Computed values

Within PBEsol+DMFT at 600 K with a fixed double counting, paramagnetic, Ti3MnFe2C (Fd-3m) (double counting: fixed, bands: pbesol, kelvin: 600) is found to have a gap in the paramagnetic DMFT spectral function of 0.0 eV, a DMFT mass enhancement of 1.78, a coefficient of the T-linear electronic heat capacity per formula unit in DMFT of 50.8 mJ/(mol K²), a largest PM-state long-lived site magnetic moment along one axis calculated with DMFT of 1.06 Bohr magnetons and a maximum DMFT instantaneous local moment √⟨m_z²⟩ of 2.30 Bohr magnetons. hexagonal Sc2MnCo3 (P63/mmc, No. 194) (double counting: fixed, bands: pbesol, kelvin: 600) was studied in PBEsol+DMFT at 600 K with a fixed double counting, paramagnetic, where its gap in the paramagnetic DMFT spectral function equals 0.0 eV, its DMFT mass enhancement equals 2.19, its coefficient of the T-linear electronic heat capacity per formula unit in DMFT equals 51.5 mJ/(mol K²), its largest PM-state long-lived site magnetic moment along one axis calculated with DMFT equals 1.70 Bohr magnetons and its maximum DMFT instantaneous local moment √⟨m_z²⟩ equals 2.56 Bohr magnetons. cubic CoPdZn2 (Fm-3m, No. 225) (double counting: fixed, bands: r2scan, kelvin: 600) was studied in r2SCAN+DMFT at 600 K with a fixed double counting, paramagnetic, where its gap in the paramagnetic DMFT spectral function equals 0.0 eV, its largest PM-state long-lived site magnetic moment along one axis calculated with DMFT equals 0.37 Bohr magnetons and its maximum DMFT instantaneous local moment √⟨m_z²⟩ equals 1.33 Bohr magnetons. Within PBEsol+DMFT at 600 K with a fixed double counting, paramagnetic, TiAg4 (I4/m) (double counting: fixed, bands: pbesol, kelvin: 600) is found to have a gap in the paramagnetic DMFT spectral function of 0.0 eV, a DMFT mass enhancement of 1.52, a coefficient of the T-linear electronic heat capacity per formula unit in DMFT of 12.3 mJ/(mol K²), a largest PM-state long-lived site magnetic moment along one axis calculated with DMFT of 0.58 Bohr magnetons and a maximum DMFT instantaneous local moment √⟨m_z²⟩ of 1.80 Bohr magnetons.